DFT results

Formula  Space group  System  Method  Remark  Result
Ge at the Σ5 (310)[001] symmetric tilt grain boundary in fcc Cu  -  substituting for Cu 1.6 Å from the boundary plane, one solute atom per 0.81 nm²  r2SCAN  this method missed its lab check  energy of the segregated solute minus that of the solute on a substitutional site in bulk Cu -0.15 eV
an extra Co atom in borosilicate glass with four B to 15 Si  -  charge +2, Fermi level at mid-gap, mean over cells' lowest sites  r2SCAN  not checked against measurements; the glass is a bond-switching model  solution energy with bulk cobalt as the reference state 4.17 eV; solution energy referenced to the isolated Co atom -0.46 eV
a 4-atom W cluster on bare ZrN(100)  -  lowest form found, unreacted with the surface  RPBE  the same calculation in r2SCAN+rVV10 missed its lab check  Eb/n relative to isolated adatoms (positive = attractive) 1.77 eV; E_(N−1) + E1 − EN (adsorbed clusters and isolated adatom) 3.25 eV; per-atom energy with the bulk metal as zero 2.36 eV; per-atom atomisation energy of the adsorbed cluster into gas-phase atoms, leaving the clean slab 5.30 eV; ΔE of fission into supported clusters of size 2 and 2 2.99 eV
low-density non-crystalline InGaZnO4 (mass density 5.53 g/cm³)  -  O atom (bonded to 2 In, 1 Ga and 1 Zn; to 1 Ga and 2 Zn without the defect; 2.58 Å from the defect) at interstitial H (charge -1; as H on metal; nearest metals Ga at 1.7 Å, Zn at 1.8 Å, Zn at 2.1 Å, Zn at 3.3 Å and Ga at 3.7 Å)  HSE06 on r²SCAN geometries  such values missed their lab check; a learned potential made the glass; usually not the lowest form at this charge; includes a lasting rearrangement of the glass  C_Q(¹⁷O) 4.30 MHz
non-crystalline Ga2O3  -  O atom (neighbours Ga at 1.87 Å (which has 4 O), Ga at 1.90 Å (4 O), Ga at 1.92 Å (4 O); 2.81 Å from the defect) at an O vacancy (charge 0; the missing O was bonded to 3 Ga; nearest metals Ga at 1.5 Å, Ga at 1.6 Å, Ga at 2.2 Å, Ga at 3.4 Å and Ga at 3.5 Å)  HSE06 on r²SCAN geometries  such values missed their lab check; a learned potential made the glass  C_Q(¹⁷O) 5.90 MHz; ηQ 0.61
the gas-phase dissociative electron attachment e⁻ + IrCp(C2Me2) → Ir(C2Me2)⁻ + Cp  -  C2Me2: 2-butyne  r²SCAN-D4//ωB97X-D3(BJ)  not checked against measurements; a ground state's spin is unsure  thermochemical onset at 0 K 4.04 eV
Zr5Sb3Se  P63/mcm  r2SCAN structure  PBEsol + Boltzmann transport with a constant mean free path  not checked against measurements  relative resistivity change in a transverse magnetic field (orbital effect, averaged over three axes, B times mean free path of 100 T nm) 4.6 %; relative resistivity change in a transverse magnetic field (orbital effect, averaged over three axes, B times mean free path of 1000 T nm) 84 %; longitudinal orbital magnetoresistance Δρ/ρ at Bℓ = 100 T nm, averaged over three axes 2.4 %; longitudinal orbital magnetoresistance Δρ/ρ at Bℓ = 1000 T nm, averaged over three axes 28 %
C2H5 overlayer on Ru(10-11)  -  0.93 nm² cell  rev-vdW-DF2  -  work function of the adsorbate-covered surface at 4.3 per nm² 3.51 eV; average net Bader charge on each adsorbate at 4.3 nm^-2 -0.33 e; work function of the adsorbate-covered surface at 5.4 per nm² 3.56 eV; average net Bader charge on each adsorbate at 5.4 nm^-2 -0.31 e; work function of the adsorbate-covered surface at 6.5 per nm² 3.80 eV; average net Bader charge on each adsorbate at 6.5 nm^-2 -0.27 e
molecular O2 at an interstitial site in a-In-Zn-O (In:Zn atomic ratio 1:1)  -  Fermi level at the conduction band minimum, against O2 gas  HSE06  a learned potential made the glass; not checked against measurements, and a related check on crystals missed; without dispersion  σ(E_f) across void-adjacent sites for q = 0 0.63 eV; σ(E_f) across void-adjacent sites for q = -1 0.29 eV; σ(E_f) across void-adjacent sites for q = -2 0.19 eV
α-cristobalite SiO2(101) surface with 4.9 single silanol groups per nm²  -  band of the rock of CH3 bonded to C (mixed with the wag of CH2 bonded to C and Si; C-C stretch of CH2 bonded to C and Si; the higher in wavenumber of 2 such; one mode per cell) at the reacting site after the step O-H* + Si(nPr)Cl3 → O-Si(nPr)Cl2* + HCl, 1.6 nm² cell  PBEsol  not checked against measurements; the product may have lower forms; rough, from few k-points  infrared intensity per cell, sum of the two in-plane polarizations 35 km/mol
tetragonal (P42/nmc) phase of HfO2 doped with Ba on 3.12% of cation sites, with 1.56% of the O sites vacant for charge compensation  -  clamped to the polar phase's (111) plane at +2% biaxial strain, in its own lowest orientation, one quasi-random Hf31BaO63 cell  r²SCAN+rVV10  not checked against measurements; the tetragonal cell is distorted, and is tetragonal only on average  min(apc, bpc, cpc) 5.123 Å; median of the three pseudocubic lattice parameters 5.126 Å; longest edge of the pseudocubic cell 5.159 Å
gaseous MnBr(CO)3  -  name: bromotricarbonylmanganese  B2GP-PLYP-D3(BJ)//ωB97X-D3(BJ)  -  singlet–quintet electronic energy gap (E_quintet − E_singlet) 1.37 eV; E(triplet) − E(singlet) 1.18 eV